DFT results

In3Mg6La2 (P-62m, no. 189)
functional: DFT (r2SCAN)
C11: 59.6 GPa
C12: 38.8 GPa
C13: 28.2 GPa
C33: 83.0 GPa
C44: 24.9 GPa

Ni2La5As (I4/mcm, no. 140)
functional: DFT (r2SCAN)
bulk elastic modulus: 51 GPa

VCoNiRh (Pmmm)
functional: DFT (r2SCAN)
principal component of the electric field gradient at the vanadium site: 0.67 ×10²¹ V/m²
(Vxx − Vyy)/Vzz at the V site: 0.59
absolute value of eQV_zz/h at the vanadium nucleus: 0.837 MHz
highest ν_NQR(V): 0.173 MHz
principal component of the electric field gradient at the cobalt site: -2.38 ×10²¹ V/m²
(Vxx − Vyy)/Vzz at the Co site: 0.97

Ag3GeI2F6 (C2/m, no. 12)
functional: DFT (r2SCAN)
unscreened free-carrier plasma energy ħω_p: 1.56 eV
lowest of the three principal unscreened plasma energies: 1.01 eV
lowest plasmon excitation energy: 1.34 eV
transparency window width above the plasmon energy: 0.00 eV
percentage of solar radiation absorbed by an opaque slab: 84 %
daylight transmittance of a 10 nm film: 93 %